SevenNet-0 (machine-learned potential) predicts that InGaAl2B2Sb6 [P1, No. 1] has a bulk modulus B of 53 GPa.

PET-OMAD-S (machine-learned potential) predicts that ScAg2Zn [P4mm, No. 99] has a bulk modulus B of 93 GPa.